Calculations on sphalerite-structure ZnO:(Li,B) with 16.7 at.% Li and 16.7 at.% B relative to all cations (zero pressure, one Zn32Li8B8O48 SQS) with r2SCAN+rVV10 (remark: not checked against measurements) yield an a-axis lattice parameter of 4.389 angstrom.